DFT results

Formula  Space group  Case  Method  Remark  Result  measured
ordered Sn$_{0.5}$Si$_{0.5}$O$_{2}$  P2$_{1}$  -  PBEsol  -  calculated minimum direct band gap 3.128 eV  -
Nb-Cr-Zn compound Nb$_{4}$Cr$_{2}$Zn$_{7}$  R$\bar{3}$m  -  PBE  -  a-axis length 4.968 Å; unit cell dimension c 26.96 Å  -
WSiGe  P3$_{2}$12  ε_[0001] = +0.75%, uniaxial  PBEsol  -  strain-induced change in total energy 0.733 meV per atom; tension-positive uniaxial stress 2.231 GPa  -
In$_{5}$Ga$_{3}$Te$_{3}$Se$_{5}$  Cm  ε_[010] = -2%, uniaxial  LDA  doubtful: the gap is so narrow that the bands may be inverted  direction-averaged hole mass m$_{h}$ (harmonic mean) 0.083 m0  -
Pd$_{3}$Ni$_{3}$GeSi$_{2}$  P$\bar{6}$  -  PBEsol  -  volume per atom 12.6 A^3/atom  -
Mn-Ni-Al compound MnNiAl  P6$_{3}$/mmc  ε_[1$\bar{1}$00] = +1%, uniaxial  PBE  -  volume per atom 12.7 A^3/atom  -
willemite-II Si3N4  I-43d  +1% biaxial strain in the (001) plane  PBEsol  -  static dielectric constant κ 9.5  unstrained Si3N4 (amorphous): static permittivity 7 (low-frequency)
Y2AlBN4  Cm  -  PET-OMAD-S (machine-learned potential)  without LO-TO splitting  highest phonon wavenumber at q = 0 (without LO–TO splitting) 1125 1/cm  -
barium strontium ruthenium oxide BaSrRu$_{2}$O$_{6}$  Imm2  -  MACE-MPA-0 (machine-learned potential)  -  volume per atom 13.0 A^3/atom  -
calcium chloride CaCl$_{2}$  -  freestanding sheet  HSE06@PBE  -  ionisation energy 9.18 eV  -
Cd$_{5}$MgS$_{5}$Se  P31m  -  PBEsol  doubtful  average ε$_{∞}$ 5.961; long-wavelength index of refraction (isotropic average) 2.441  -
platinum mercury oxide Pt$_{2}$Hg$_{2}$O$_{7}$  Fd$\bar{3}$m  ε_[001] = +1%, uniaxial  PBE  doubtful  density of states within about 0.4 eV of the Fermi energy 0.503 states/eV per atom  -
Be-Zn compound BeZn$_{2}$  Amm2  -  PBE  -  volume per atom 12.6 A^3/atom  -
manganese bromide MnBr$_{2}$  -  freestanding sheet  PBEsol  not the ground state  average in-plane Young's modulus of the sheet 30.82 N/m; maximum atom-resolved spin moment 4.302 Bohr magnetons  -
tungsten sulfide WS$_{3}$  P6/mmm  -  PBE  -  volume per atom 28.0 A^3/atom  -
CdI2-type MnI$_{2}$  -  under 4 GPa  HSE06  not the ground state  maximum atom-resolved spin moment 4.489 Bohr magnetons  MnI2 (CdI2 type, P-3m1) at ambient pressure: ordered moment 4.6 μB (for Mn, helimagnetic phase)